First-principles data

crystal	case	theory	remark	transition level above valence band of 4H-SiC (+1/0) [eV]	transition level above valence band of 4H-SiC (0/-1) [eV]
interstitial carbon near the interfaces of SiO2 with the two polar faces of 4H-SiC (model 3)	5.0 Å into the amorphous SiO2 from interface 2, the C face, (000-1), of 4H-SiC against SiO2, bonded to 1 O + 1 Si at charge +2, bonded to 1 O + 2 Si at charge -2	r2SCAN	one site in one model; one charge is only metastable; includes a wider rearrangement of the stack; the same calculation in HSE06 missed its lab check	-0.33	3.03